DFT results

Si, defect pair of the O interstitial and a Si vacancy, charge +1, spin 1/2, about C2v symmetry, nucleus: Si with 4 Si at 2.35 Å, 3.86 Å from the atom with the most spin, mean of 2 alike
functional: DD-PBE0 on HSE06 geometries
remark: the isotropic part lacks core polarization
A_iso(²⁹Si): -7.73 MHz
anisotropic HF interaction constant b for ²⁹Si (defined by A∥ = a + 2b): 0.63 MHz